First-principles data

At the LDA level, a sheet of Zr2Sn2SeS7 shows an electron affinity of 6.46 eV.